PBEsol on rescaled r2SCAN geometries predicts that Ru2Al3 in I4/mmm has a DOS_bulk(E$_F$) of 0.255 states/(eV atom).